Calculated properties

formula  functional  remark  energy of the septet relative to the quintet [kJ/mol]
gaseous ReBr  PBE0-D3(BJ)  a ground state's spin is unsure  -28.2